First-principles data

With DFT-PBEsol, we obtain for NaSr2O6I (space group R-3) (remark: doubtful) a hole mass (harmonic mean over directions) of 2.634 m_e. Calculations on Ge2BiGaSe5 (space group Cm) with DFT (r2SCAN) yield a hole mass (harmonic mean over directions) of 0.495 m_e.